Simulation summary

LiSeSbS (Pm) by DFT (r2SCAN) → volume 23.6 Å³/atom
BaMgPH (P3m1) by PET-OMat-S (machine-learned potential) → volume 21.5 Å³/atom
VMn2 (I4/mmm) by DFT (PBEsol) → volume 11.1 Å³/atom
ordered Cd0.8Zn0.2Se0.2Te0.8 (I-4m2) by DFT (LDA) → volume 31.2 Å³/atom